DFT results

DFT-PBEsol run on rhombohedral ordered Ge1.5Si1.5N4 (R3) finished: elastic constant C13 = 114.3 GPa, elastic constant C33 = 468.0 GPa, elastic constant C44 = 105.8 GPa
DFT-PBE run on InGa5P6 (P3m1) finished: elastic constant C13 = 30.27 GPa, elastic constant C33 = 166.2 GPa, elastic constant C44 = 37.61 GPa